First-principles data

DFT (LDA) run on Ge2SiC (space group R3m) finished: lattice constant a = 3.529 Å, lattice constant c = 17.65 Å, density = 4.850 g/cm³, mean distance to the nearest neighbour = 2.037 Å, shortest distance between two atoms = 1.877 Å